Formula	Case	Functional	Remark	Result
hydroxylated monoclinic HfO2(-111), with 2.3 terminal OH and 2.3 bridging OH per nm²	Si atom (bonded to O and 3 C) of intact adsorbed SiMe3(OH), coverage 0.76 per nm²	PBEsol ΔSCF on r2SCAN+rVV10 geometries	not checked against measurements	core-level Si 2p3/2 binding-energy shift (relative to Si bonded to O and 3 C in gaseous SiMe3(OH)) -0.33 eV
silanol-terminated SiO₂ (α-cristobalite, (101) face) with 4.9 single ≡Si–OH sites per nm²	Si atom (in H2IO3Si; bonded to H, O and I, and to O of the surface) of the adsorbed product of the step O-SiH2I* + O3 → O-SiHI(OOOH)* (earlier: SiH2I2 binds at O-H and loses I as HI), 0.61 nm⁻² coverage	PBEsol ΔSCF on r2SCAN+rVV10 geometries	not checked against measurements; the product may have lower forms	Si 2p3/2 XPS chemical shift vs. Si bonded to 2 H and 2 I in SiH₂I₂ vapor 0.27 eV